Calculated properties

Compound	Space group	Functional	Mean electron mass [electron masses]
monoclinic Hf3S2Se2Te2	C2, monoclinic	mBEEF	0.51
monoclinic MgLiCl2Br	P21/m, monoclinic	SG4	0.37